Compound; Symmetry; Theory; Result
Nb1 Ti5; Amm2, no. 38; vdW-DF2; density of states within about 0.2 eV of the Fermi level 1.359 states/eV per atom
Ca1 Ir1 P1; P213, no. 198; PBEsol; bulk modulus 111 GPa